Simulation summary

Al(CH3)2Cl(ad) → Al(CH3)2(ad) + Cl(ad) on Al/Rh-terminated RhAl(110) precovered with CH3 at 7.9 × 10¹⁴ cm⁻² (periodic surface cell of 1.01 square nanometres) was studied in harmonic transition-state theory on optB88-vdW//rev-vdW-DF2 (remark: the same calculation in rev-vdW-DF2 missed its lab check on clean surfaces' barriers; the saddle has no imaginary mode on a rigid slab; the layer rearranges into a higher form than its reference, and a lower one may exist; may be too fast, as any rise to the separated fragments isn't counted), where its log10(kf/s⁻¹) at 200 °C equals -14.2, its log10(kf/s⁻¹) at 300 °C equals -9.9, its log10(kf/s⁻¹) at 400 °C equals -6.9 and its log10 of the probability of reaction per impinging gas molecule at 300 °C, provided the layer does not block it equals -21.5.
the H-transfer step from adsorbed CH2CHCH2 to the Ir(100) surface, CH2CHCH2* → CH2CHCH* + H* was studied in harmonic transition-state theory on RPBE//rev-vdW-DF2, where its log10(kf/s⁻¹) at 200 °C equals 10.1, its log10(kf/s⁻¹) at 300 °C equals 10.6, its log10(kf/s⁻¹) at 400 °C equals 11.0 and its log10 of the reverse rate coefficient in s⁻¹ per surface site at 300 °C, for unit coverages of the reacting species equals 7.6.
MoO2Cl2(ads) → MoOCl2(ads) + O(ads) on Si-terminated tetragonal MoSi2(112), N(CH3)2-precovered at 4.0 nm⁻² (periodic surface cell of 1.24 square nanometres) was studied in harmonic transition-state theory on RPBE//rev-vdW-DF2 (remark: the surface itself rearranges; it may split as it lands; may be too fast, as any rise to the separated fragments isn't counted), where its log10(kf/s⁻¹) at 200 °C equals 10.0, its log10(kf/s⁻¹) at 300 °C equals 10.6 and its log10(kf/s⁻¹) at 400 °C equals 10.9.
Within harmonic transition-state theory on rev-vdW-DF2, the reaction Ni(CH2CHCH2)(Cp)* → Ni(CH2CCH2)(Cp)* + H* on Si-terminated NiSi2(111) precovered with 2.6 N(CH3)2 per nm² (periodic surface cell of 1.15 square nanometres) (remark: this method missed its lab check on clean surfaces' barriers; may be too fast, as any rise to the separated fragments isn't counted) is found to have a log10(kf/s⁻¹) at 200 °C of -1.8, a log10(kf/s⁻¹) at 300 °C of 1.0, a log10(kf/s⁻¹) at 400 °C of 2.9 and a log10 of the probability of reaction per impinging gas molecule at 300 °C, provided the layer does not block it of -6.9.
the reaction Mo(NH2)Cp2* + H* → Mo(NH2)(Cp)* + CpH* on Mo/N-terminated β-Mo2N(001) was studied in harmonic transition-state theory on RPBE//rev-vdW-DF2 (remark: an adsorbate's ring lies on the surface, and has nearly left its metal; only an estimate, as no saddle converged), where its log10 of the forward rate constant in s⁻¹ at 200 °C, per site at unit coverages equals -6.1, its log10 of the forward rate constant in s⁻¹ at 300 °C, per site at unit coverages equals -2.8 and its log10 of the forward rate constant in s⁻¹ at 400 °C, per site at unit coverages equals -0.4.
the reaction Al(CH3)2Cl* → Al(CH3)Cl* + CH3* on Al-terminated RuAl(100) precovered with 1.9 chd per nm² (1.61 nm² cell, chd: 1,3-cyclohexadiene) was studied in harmonic transition-state theory on RPBE//rev-vdW-DF2 (remark: may be too fast, as any rise to the separated fragments isn't counted), where its log10(kf/s⁻¹) at 200 °C equals 4.0, its log10(kf/s⁻¹) at 300 °C equals 5.7, its log10(kf/s⁻¹) at 400 °C equals 6.8 and its log10 of the probability of reaction per impinging gas molecule at 300 °C, provided the layer does not block it equals -9.5.
Within harmonic transition-state theory on r2SCAN+rVV10//rev-vdW-DF2, the reaction MoCp(CO)2(NO)* → Mo(cyclo[CCHCHCHCH])(CO)2(NO)* + H* on Mo(321) precovered with 10.8 H per nm² (1.67 nm² cell) (remark: the same calculation in rev-vdW-DF2 missed its lab check on clean surfaces' barriers; an adsorbed state may be short-lived; may be too fast, as any rise to the separated fragments isn't counted) is found to have a log10(kf/s⁻¹) at 200 °C of -2.0, a log10(kf/s⁻¹) at 300 °C of 0.5 and a log10(kf/s⁻¹) at 400 °C of 2.2.
the H-transfer step from adsorbed CH3CCH to the Rh(100) surface, CH3CCH* → CH2CCH* + H* was studied in harmonic transition-state theory on RPBE//rev-vdW-DF2, where its log10(kf/s⁻¹) at 200 °C equals 6.0, its log10(kf/s⁻¹) at 300 °C equals 7.1, its log10(kf/s⁻¹) at 400 °C equals 7.9, its log10 of the reverse rate coefficient in s⁻¹ per surface site at 300 °C, for unit coverages of the reacting species equals 8.3 and its log10 of the reactive sticking coefficient at 300 °C equals 0.0.
the reaction Ni(tmeda)Cl* + AlH(CH3)2Cl* → NiH(tmeda)Cl* + Al(CH3)2Cl* on Al-terminated NiAl(100) (tmeda: tetramethylethylenediamine) was studied in harmonic transition-state theory on r2SCAN+rVV10//rev-vdW-DF2 (remark: the same calculation in rev-vdW-DF2 missed its lab check on barriers; a bond is so stretched that an adsorbate may be little more than its pieces; the barrier may be far too high, as the path may not begin at the reactant's lowest pose; no saddle, as the path falls straight to the products), where its log10 of the forward rate constant in s⁻¹ at 200 °C, per site at unit coverages equals 9.3, its log10 of the forward rate constant in s⁻¹ at 300 °C, per site at unit coverages equals 9.7 and its log10 of the forward rate constant in s⁻¹ at 400 °C, per site at unit coverages equals 10.0.
Within harmonic transition-state theory on RPBE//rev-vdW-DF2, the reaction Ru(cymene)(chd)* + O* → Ru(cymene)* + cyclo[CH(O)CH2CH2CHCHCH]* on Ru(0001) precovered with 7.5 O per nm² (1.59 nm² cell, chd: 1,3-cyclohexadiene, cymene: p-cymene) (remark: includes a transfer of charge that depends on the cell, and is probably overstated; the path may rise further; only an estimate, as no saddle converged; may be too fast, as any rise to the separated fragments isn't counted) is found to have a log10 of the forward rate constant in s⁻¹ at 200 °C, per site at unit coverages of -5.3, a log10 of the forward rate constant in s⁻¹ at 300 °C, per site at unit coverages of -2.1 and a log10 of the forward rate constant in s⁻¹ at 400 °C, per site at unit coverages of 0.2.
the reaction AlH3(N(CH3)3)* → AlH2(N(CH3)3)* + H* on Al-terminated γ-TiAl(110) precovered with 17.5 Al per nm² (1.37 nm² cell) was studied in harmonic transition-state theory on optB88-vdW//rev-vdW-DF2 (remark: the same calculation in rev-vdW-DF2 missed its lab check on clean surfaces' barriers; may be too fast, as any rise to the separated fragments isn't counted), where its log10(kf/s⁻¹) at 200 °C equals 9.8, its log10(kf/s⁻¹) at 300 °C equals 10.5, its log10(kf/s⁻¹) at 400 °C equals 11.0 and its log10 of the reactive sticking coefficient at 300 °C equals 0.0.
the reaction Cu(P(CH3)3)(acac)* → Cu(P(CH3)3)* + acac* on Al-terminated θ-CuAl2(001) precovered with 8.2 O per nm² (1.83 nm² cell, acac: acetylacetonate) was studied in harmonic transition-state theory on rev-vdW-DF2 (remark: this method missed its lab check on clean surfaces' barriers; the surface itself rearranges; the layer rearranges into a lower form than its reference; it may split as it lands; the layer has a lower arrangement that the search missed; the saddle has no imaginary mode on a rigid slab; counts from the reactant's rearranged layer; the search may have missed a lower arrangement of the layer; the saddle is mainly another motion than the bond's breaking), where its log10(kf/s⁻¹) at 200 °C equals 11.4, its log10(kf/s⁻¹) at 300 °C equals 11.6 and its log10(kf/s⁻¹) at 400 °C equals 11.7.
Within harmonic transition-state theory on RPBE//rev-vdW-DF2, the rearrangement of Hf(NH2)Cl2* into Hf(HCl)(NH)Cl* on the Hf/N termination of HfN(100) (remark: the path's real top is probably higher; only an estimate, as no saddle converged) is found to have a log10(kf/s⁻¹) at 200 °C of -4.7, a log10(kf/s⁻¹) at 300 °C of -1.3, a log10(kf/s⁻¹) at 400 °C of 1.1 and a log10 of the reverse rate constant in s⁻¹ at 300 °C of 12.9.
the reaction of adsorbed SiH4 with adsorbed Br to form adsorbed SiH3 and adsorbed HBr on the Si-terminated (110) facet of Mo5Si3 was studied in harmonic transition-state theory on rev-vdW-DF2 (remark: this method missed its lab check on barriers), where its log10 of the forward rate constant in s⁻¹ at 200 °C, per site at unit coverages equals -5.1, its log10 of the forward rate constant in s⁻¹ at 300 °C, per site at unit coverages equals -1.8, its log10 of the forward rate constant in s⁻¹ at 400 °C, per site at unit coverages equals 0.5 and its log10 of the reverse rate coefficient in s⁻¹ per surface site at 300 °C, for unit coverages of the reacting species equals 8.1.
Within harmonic transition-state theory on r2SCAN+rVV10//rev-vdW-DF2, the dissociation step *Co(PF3)4 → *Co(PF3)3 + *PF3 on the (110) facet of CoSi2 terminated by both Co and Si (remark: the same calculation in rev-vdW-DF2 missed its lab check on barriers) is found to have a log10(kf/s⁻¹) at 200 °C of 9.3, a log10(kf/s⁻¹) at 300 °C of 9.6, a log10(kf/s⁻¹) at 400 °C of 9.8 and a log10 of the reverse rate coefficient in s⁻¹ per surface site at 300 °C, for unit coverages of the reacting species of -18.8.
Within harmonic transition-state theory on optB88-vdW//rev-vdW-DF2, the reaction Al(C2H5)3I* → Al(C2H5)2I* + C2H5* on Al-terminated D0₂₃-ZrAl3(110) (remark: the same calculation in rev-vdW-DF2 missed its lab check on barriers; an earlier saddle may be higher; a reactant or product has no intact minimum) is found to have a log10(kf/s⁻¹) at 200 °C of 7.4, a log10(kf/s⁻¹) at 300 °C of 8.2 and a log10(kf/s⁻¹) at 400 °C of 8.8.
Within harmonic transition-state theory on rev-vdW-DF2, the reaction Ni(CH2CHCH2)(Cp)* → Ni(CH2CCH2)(Cp)* + H* on Ni-terminated δ-Ni2Si(100) (axes b < a < c) (remark: this method missed its lab check on barriers; an adsorbate's ring lies on the surface, and has nearly left its metal; the barrier may be too low, as DFT didn't follow the whole path; DFT didn't follow the whole path) is found to have a log10(kf/s⁻¹) at 200 °C of -1.0, a log10(kf/s⁻¹) at 300 °C of 1.5, a log10(kf/s⁻¹) at 400 °C of 3.3 and a log10 of the reverse rate coefficient in s⁻¹ per surface site at 300 °C, for unit coverages of the reacting species of 3.4.
the elementary step SiClOCH(CH3)2* → CH3CH(CH3)O* + SiCl* over Si/Ti-terminated C54-TiSi2(131) with lattice axes ordered a < b < c was studied in harmonic transition-state theory on optB88-vdW//rev-vdW-DF2 (remark: the same calculation in rev-vdW-DF2 missed its lab check on barriers), where its log10(kf/s⁻¹) at 200 °C equals 8.6, its log10(kf/s⁻¹) at 300 °C equals 9.3, its log10(kf/s⁻¹) at 400 °C equals 9.9 and its log10 of the reverse rate coefficient in s⁻¹ per surface site at 300 °C, for unit coverages of the reacting species equals 8.7.
Within harmonic transition-state theory on r2SCAN+rVV10//rev-vdW-DF2, the reaction Ti(CH3)Cl3* + H* → TiCl3* + CH4* on Al-terminated Al3Ti(110) (remark: the same calculation in rev-vdW-DF2 missed its lab check on barriers; the barrier may be far too high, as the path may not begin at the reactant's lowest pose) is found to have a log10 of the forward rate constant in s⁻¹ at 200 °C, per site at unit coverages of 3.0, a log10 of the forward rate constant in s⁻¹ at 300 °C, per site at unit coverages of 4.8 and a log10 of the forward rate constant in s⁻¹ at 400 °C, per site at unit coverages of 6.2.
Within harmonic transition-state theory on optB88-vdW//rev-vdW-DF2, the surface step H2* → 2 H* over the Si-terminated (112) facet of the tetragonal polymorph of WSi2 carrying 9.6 Cl per nm² (periodic surface cell of 1.24 square nanometres) (remark: the same calculation in rev-vdW-DF2 missed its lab check on clean surfaces' barriers; a stray imaginary mode, so a lower structure may lie near; the surface itself rearranges; the layer rearranges into a lower form than its reference; the barrier may be far too high, as the path may not begin at the reactant's lowest pose; the saddle has no imaginary mode on a rigid slab; counts from the reactant's rearranged layer; the search may have missed a lower arrangement of the layer; may include a further rebuilding of the surface; DFT didn't follow the whole path) is found to have a log10(kf/s⁻¹) at 200 °C of 2.0, a log10(kf/s⁻¹) at 300 °C of 3.3 and a log10(kf/s⁻¹) at 400 °C of 4.2.
the reaction Al(iPr-amd)* → Al* + iPr-amd* on Al-terminated Ni2Al3(10-11) (iPr-amd: N,N'-diisopropylacetamidinate) was studied in harmonic transition-state theory on optB88-vdW//rev-vdW-DF2 (remark: the same calculation in rev-vdW-DF2 missed its lab check on barriers; DFT didn't follow the whole path), where its log10(kf/s⁻¹) at 200 °C equals 3.9, its log10(kf/s⁻¹) at 300 °C equals 5.7, its log10(kf/s⁻¹) at 400 °C equals 6.9 and its log10 of the reverse rate coefficient in s⁻¹ per surface site at 300 °C, for unit coverages of the reacting species equals -0.4.
NH3* + O* -> NH2* + OH* on Al/Cu-terminated η2 CuAl (001) (lattice parameters b < c < a) was studied in harmonic transition-state theory on rev-vdW-DF2 (remark: this method missed its lab check on barriers; a lower minimum lies just before the saddle), where its log10 of the forward rate constant in s⁻¹ at 200 °C, per site at unit coverages equals 13.0, its log10 of the forward rate constant in s⁻¹ at 300 °C, per site at unit coverages equals 13.1 and its log10 of the forward rate constant in s⁻¹ at 400 °C, per site at unit coverages equals 13.1.
Within harmonic transition-state theory on optB88-vdW//rev-vdW-DF2, the reaction SiH* → H* + Si* on Si-terminated Mo3Si(110) precovered with 14.8 Si per nm² (periodic surface cell of 1.35 square nanometres) (remark: the same calculation in rev-vdW-DF2 missed its lab check on clean surfaces' barriers; an adsorbed state may be short-lived; the layer has a lower arrangement that the search missed) is found to have a log10(kf/s⁻¹) at 200 °C of 6.7, a log10(kf/s⁻¹) at 300 °C of 7.8 and a log10(kf/s⁻¹) at 400 °C of 8.6.